Calculated properties

V3W3N4 (P4mm)
functional: HISS
average DOS within approximately ±0.4 eV of the Fermi level: 0.361 states/eV per atom

tetragonal Sr<sub>2</sub>Rh<sub>4</sub>CuSb<sub>3</sub> (strontium rhodium copper antimonide) (P-4m2)
functional: r2SCAN
average DOS within approximately ±0.4 eV of the Fermi level: 0.622 states/eV per atom

tetragonal AgCu<sub>2</sub>PSe<sub>4</sub> (I-42m), (100) face, slab thickness = 8.6 Å
functional: r2SCAN
average nearest-neighbor distance: 2.295 Å
slab thickness between the outermost nuclei: 8.572 Å
separation of the closest pair of atoms: 2.173 Å

monoclinic Ni<sub>6</sub>Cu<sub>4</sub>Sn<sub>3</sub>Bi intermetallic (Cm), Ga substitutional on Sn (8-fold site), 1 of 9 replaced
functional: PBEsol
average DOS within approximately ±0.4 eV of the Fermi level: 0.551 states/eV per atom

tetragonal FePt<sub>2</sub>Ga intermetallic (I4/mmm)
functional: PBEsol+DMFT
highest long-lived on-site d-electron moment in the paramagnetic (PM) phase: 2.684 Bohr magnetons
maximum short-time (τ = 0) d-shell moment: 2.843 Bohr magnetons

cubic Mg<sub>2</sub>Sc<sub>6</sub>N (magnesium scandium nitride) (Fm-3m)
functional: PBEsol
average DOS within approximately ±0.2 eV of the Fermi level: 1.130 states/eV per atom
G<sub>H</sub>: 41.74 GPa
E<sub>VRH</sub>: 103.2 GPa
C<sub>11</sub>: 96.71 GPa
C<sub>12</sub>: 49.41 GPa
C<sub>44</sub>: 61.05 GPa

tetragonal MoPd<sub>6</sub>In intermetallic (P4/mmm), Sn substitutional on In, 1 of 4 replaced
functional: r2SCAN
average DOS within approximately ±0.4 eV of the Fermi level: 0.547 states/eV per atom
spin polarisation of the electronic states near the Fermi level: 39.87 %
net spin magnetisation per cell: 5.038 Bohr magnetons
maximum site-projected spin moment: 1.141 Bohr magnetons

CrRh2 (I41/amd), (001) surface, 5.6 Å film
functional: r2SCAN
remark: doubtful
average DOS within approximately ±0.2 eV of the Fermi level: 1.147 states/eV per atom
spin polarisation of the electronic states near the Fermi level: 28.94 %
maximum site-projected spin moment: 3.375 Bohr magnetons

SrPO3F (P21/c), S substituting for F, 1 in 4
functional: PBEsol
net spin magnetisation per cell: 1 Bohr magnetons
maximum site-projected spin moment: 0.427 Bohr magnetons

SrNi2Si (Pmmn), (100) surface, 7.9 Å film
functional: r2SCAN
electron work function: 3.29 eV

tetragonal GeSi<sub>4</sub> (I4<sub>1</sub>/amd), Al substitutional on Ge, 1 of 10 replaced
functional: HSE06
remark: doubtful: it includes the strain energy of another functional's geometry
ΔE<sub>sub</sub>: 1.18 eV

rhombohedral La<sub>2</sub>GaTe (lanthanum gallium telluride) (R-3m), (11-20) face, slab thickness = 4.3 Å
functional: r2SCAN+SOC
electron work function: 2.92 eV

L12 FeNi<sub>3</sub>
functional: PBEsol
longitudinal sound velocity v<sub>l</sub> (polycrystalline): 6.349 km/s
transverse sound velocity v<sub>t</sub> of the polycrystalline aggregate: 3.435 km/s
Debye temperature Θ<sub>D</sub> from the average sound velocity: 519.6 K
measured: FeNi3 (phase not stated): Debye temperature 400 K (calorimetric, approximate value, specific heat)

tetragonal SrCa<sub>2</sub>Ga intermetallic (P4/mmm)
functional: PBEsol
remark: without LO-TO splitting
maximum zone-center phonon frequency (no LO-TO splitting): 162 cm⁻¹

trigonal TeP<sub>2</sub>O<sub>6</sub>F<sub>2</sub> (P-3), neutral vacancy on the F sublattice, 33-atom simulation cell
functional: rev-vdW-DF2
net spin magnetisation per cell: 1 Bohr magnetons
maximum site-projected spin moment: 0.237 Bohr magnetons

tetragonal CdSn<sub>4</sub>Se<sub>5</sub> (cadmium tin selenide) (I4/m), (100) face, slab thickness = 9.3 Å
functional: PBEsol
VBM depth below vacuum: 4.33 eV

Hf3ZrTi2N4 (Cm)
functional: r2SCAN
formation energy from the elements: -1.68 eV/atom

hexagonal RhZn<sub>2</sub>Ga intermetallic (P6<sub>3</sub>/mmc), (11-20) face, slab thickness = 10.4 Å
functional: LDA
average DOS within approximately ±0.2 eV of the Fermi level: 0.426 states/eV per atom

rhombohedral Cd<sub>3</sub>HgZnS<sub>5</sub> (cadmium mercury zinc sulfide) (R3m), (11-20) face, slab thickness = 6.1 Å
functional: r2SCAN+D3(BJ)-ATM
VBM depth below vacuum: 6.03 eV

pyrite-type PbO2 (Pa-3), Al substituting for Pb, 1 in 16
functional: PBEsol
net spin magnetisation per cell: 1.064 Bohr magnetons
maximum site-projected spin moment: 0.457 Bohr magnetons

orthorhombic BaSr<sub>3</sub>S<sub>4</sub> (barium strontium sulfide) (Cmmm), P substitutional on S (next to 1 Ba and 5 Sr), 1 of 16 replaced
functional: PBEsol
remark: doubtful: two programs disagree under PBEsol
maximum site-projected spin moment: 0.609 Bohr magnetons

PtCoO<sub>2</sub> delafossite, Na substitutional on Co, 1 of 7 replaced
functional: r2SCAN
remark: doubtful
average DOS within approximately ±0.4 eV of the Fermi level: 0.417 states/eV per atom

tetragonal PtCu<sub>8</sub> intermetallic (I4/mmm), (001) face, slab thickness = 7.3 Å
functional: PBEsol
remark: doubtful
average DOS within approximately ±0.2 eV of the Fermi level: 0.355 states/eV per atom

trigonal Ba<sub>3</sub>SSe<sub>2</sub> (P-3m1)
functional: r2SCAN
unit-cell parameter a: 4.645 Å
lattice constant c: 11.38 Å